First-principles data

LAK predicts that orthorhombic BaPtAu4 (Cmmm, orthorhombic) (at 1 GPa) has a density of states within about 0.2 eV of the Fermi level of 0.274 states/eV per atom.

hybrid DFT (HSE06) predicts that cubic TaMoW2 (Fm-3m, cubic) (remark: doubtful) has a density of states within about 0.2 eV of the Fermi level of 0.292 states/eV per atom.

DFT (PBEsol) gives ZnSm2Y (P4mm) a density of states within about 0.2 eV of the Fermi level of 4.237 states/eV per atom, a mean Fermi velocity of 0.668 10⁵ m/s, a spin polarisation near the Fermi level of 76.25 % and a largest spin moment on one atom of 6.133 μB.

DFT (PBEsol) gives rhombohedral HfZrVN2 (R3m, rhombohedral) (on the lattice of HfZrNbN2) a density of states within about 0.2 eV of the Fermi level of 0.518 states/eV per atom, a Drude plasma energy (mean over directions) of 3.958 eV, a Drude plasma energy (in the basal plane) of 3.263 eV, a Drude plasma energy (along c) of 5.069 eV, a resistivity times mean free path, ρλ (mean over directions) of 13.63 10⁻¹⁶ Ω m² and a resistivity times mean free path, ρλ (in the basal plane) of 18.36 10⁻¹⁶ Ω m².

DFT (r2SCAN) gives orthorhombic Ti5Ge (Cmmm, orthorhombic) (on the lattice of Ti5Sn) a density of states within about 0.2 eV of the Fermi level of 1.112 states/eV per atom.

DFT-LDA predicts that monoclinic NbCdI4 (C2/m, monoclinic) has a density of states within about 0.2 eV of the Fermi level of 0.682 states/eV per atom.

r2SCAN+D3(BJ)-ATM predicts that tetragonal SrPtZnAl2 (I4mm, tetragonal) has a density of states within about 0.2 eV of the Fermi level of 0.494 states/eV per atom.

DFT-LDA predicts that tetragonal MgFeNi2C (P4/mmm, tetragonal) has a density of states within about 0.2 eV of the Fermi level of 0.634 states/eV per atom and a largest spin moment on one atom of 0.000 μB.

PBEsol+SOC predicts that hexagonal LaPdSn (P63/mmc, hexagonal) has a density of states within about 0.2 eV of the Fermi level of 0.623 states/eV per atom.

r2SCAN-L predicts that orthorhombic PdSbAs (Pmn21, orthorhombic) (+1.6% biaxial strain in the (001) plane) has a density of states within about 0.2 eV of the Fermi level of 0.402 states/eV per atom, an energy relative to the unstrained cell of 5.930 meV/atom and a mean in-plane stress, positive in tension of 2.712 GPa.

DFT-LDA gives tetragonal Y3Co2Ga (P4/mmm, tetragonal) (-0.75% biaxial strain in the (001) plane) a density of states within about 0.2 eV of the Fermi level of 0.670 states/eV per atom, a spin polarisation near the Fermi level of 3.96 % and a largest spin moment on one atom of 0.548 μB.

hybrid DFT (HSE06) gives monoclinic AgBS2 (C2/m, monoclinic) a density of states within about 0.2 eV of the Fermi level of 0.235 states/eV per atom.